Computed values

LaCu2BiO2Se2 (P4mm), +1% biaxial strain in the (100) plane by r2SCAN -> calculated smallest direct gap 0.374 eV
ordered In0.5Ga0.5As (#156), at the lattice parameters of InGaSb2 by r2SCAN -> calculated band gap 0.00 eV [expt.: In0.5Ga0.5As (alloy, F-43m): band gap 0.72 eV (polycrystal, 300 K, direct, n = 5e16 to 2.5e18 cm-3, photoconductivity)]
NbVMo2 (#123) by rSCAN -> volume 15.5 Å³ per atom
antiperovskite Ti3AlC, (001)-plane biaxial strain: -1.2% by WC (remark: without LO-TO splitting) -> top optical phonon 742 cm⁻¹
ordered Ga0.5Al0.5As0.5Sb0.5 (#25), (001)-plane biaxial strain: -1.5% by r2SCAN -> lattice constant a 4.122 Å, lattice constant b 4.127 Å, lattice constant c 5.995 Å, density 4.778 g/cm³, mean distance to the nearest neighbour 2.515 Å, shortest distance from Ga to its first shell of neighbours 2.492 Å
Cs2MgGeCl6 (#225) by HSE06 (remark: without LO-TO splitting) -> top optical phonon 264 cm⁻¹
Sn5GeAs6 (Cm) by rVV10 -> lowest optical phonon at the zone centre (negative if imaginary) 41.42 cm⁻¹
CsAgPbF6 (#149) by r²SCAN+rVV10 -> energy of formation -2.17 eV per atom